Mn2Cu2N (space group P4/mmm) by WC → net magnetic moment 1.19 μB/atom
C16H10ZnN4O2 (space group P-1) by r2SCAN0 → computed smallest direct gap 4.341 eV